bare a-HfO₂, O atom (in CH3O; bonded to C, and to Hf of the surface) of reacted MeOH (split into CH3O (on Hf) and H (on O)), surface coverage 0.84 nm⁻² by r2SCAN+rVV10 (remark: one small patch, and a learned potential made the glass; other products may be lower) => bond length O-C 1.40 Å, bond length O-Hf (to the surface) 1.93 Å, height above the adsorbate-free surface's top heavy atom 0.0 Å
clean Co(0001), O atom (in CH2O; bonded to C, and to 3 Co of the surface) of the adsorbed product of the step OMe* → H2C=O* + H* (earlier: OMe is adsorbed alone), surface coverage 1.19 nm⁻² by r2SCAN+rVV10 (remark: the product may have lower forms) => bond length O-C 1.36 Å, shortest bond length O-Co (to the surface) 1.99 Å, longest bond length O-Co (to the surface) 2.08 Å, height above the adsorbate-free surface's top heavy atom 1.5 Å
hydroxylated hexagonal La2O3(0001), with 10.0 OH per nm², O atom (bonded to C, and to La of the surface; accepting an H bond from O) of intact adsorbed HCOOH, coverage 0.83 per nm² by r2SCAN+rVV10 (remark: one of several forms of this termination; the surface is metastable, as it has a lower form; at best metastable, as a reacted form is lower; a bond of the surface opens) => bond length O-C 1.29 Å, bond length O-La (to the surface) 2.60 Å, hydrogen-bond length from H to its acceptor (accepted from O) 2.07 Å, height above the adsorbate-free surface's top heavy atom 0.5 Å
clean monoclinic ZrO₂(1̄11) surface, O atom (in C12H10Co2O6; bonded to C; one of 4 alike) of reacted dicobalt hexacarbonyl tert-butylacetylene (rearranged), surface coverage 0.75 nm⁻² by r2SCAN+rVV10 (remark: other products may be lower) => bond length O-C 1.15 Å, height above the adsorbate-free surface's top heavy atom 2.1 Å
OH-terminated amorphous SiO₂ (4.1 OH nm⁻²), O atom (in C4H10AlO; bonded to C and Al; accepting 2 H bonds from O) of the adsorbed product of the step O-H* + AlMe2(OiPr) → O-AlMe(OiPr)* + CH4, surface coverage 0.69 nm⁻² by r2SCAN+rVV10 (remark: one small patch, and a learned potential made the glass; the surface is metastable, as it has a lower form; the product may have lower forms) => bond length O-C 1.46 Å, bond length O-Al 1.78 Å, shortest hydrogen-bond length from H to its acceptor (accepted from O) 1.63 Å, height above the adsorbate-free surface's top heavy atom 0.8 Å
clean Mo(110), O atom (bonded to C and Ti, and to Mo of the surface; one of 2 alike) of intact adsorbed Ti(OiPr)4, surface coverage 0.65 nm⁻² by r2SCAN+rVV10 => bond length O-C 1.43 Å, bond length O-Ti 1.93 Å, bond length O-Mo (to the surface) 2.14 Å, height above the adsorbate-free surface's top heavy atom 2.3 Å
hydroxylated β-Ga₂O₃(010) surface with 5.8 terminal and 5.8 bridging OH groups per nm², O atom (in CHO2; bonded to C; accepting an H bond from O) of reacted HCOOH (split into CHO2 (on Ga) and H (on O)), surface coverage 0.73 nm⁻² by r2SCAN+rVV10 (remark: other products may be lower) => bond length O-C 1.24 Å, hydrogen-bond length from H to its acceptor (accepted from O) 1.45 Å, height above the adsorbate-free surface's top heavy atom 1.0 Å
bare W(110), O atom (bonded to C) of intact adsorbed tricarbonyl(1,3-cyclohexadiene)ruthenium, coverage 0.88 per nm² by r2SCAN+rVV10 (remark: partly dissociated, with a bond stretched by over 18%) => bond length O-C 1.15 Å, height above the adsorbate-free surface's top heavy atom 4.7 Å
Si0.5Ge0.5(100)-(2×1), with one H on each dimer atom, O atom (in C4H9O; bonded to C, and to Si of the surface) of reacted tBuOH (split into C4H9O (on Si) and H (on Ge)), coverage 0.82 per nm² by r2SCAN+rVV10 (remark: one random arrangement of the alloy; other products may be lower) => bond length O-C 1.45 Å, bond length O-Si (to the surface) 1.64 Å, height above the adsorbate-free surface's top heavy atom 1.5 Å
Y₂O₃(111) (bixbyite, clean surface), O atom (in CHO2; bonded to C, and to 2 Y of the surface) of reacted HCOOH (split into CHO2 (on Y) and H (on O)), surface coverage 0.52 nm⁻² by r2SCAN+rVV10 (remark: other products may be lower) => bond length O-C 1.28 Å, shortest bond length O-Y (to the surface) 2.54 Å, longest bond length O-Y (to the surface) 2.56 Å, height above the adsorbate-free surface's top heavy atom 0.6 Å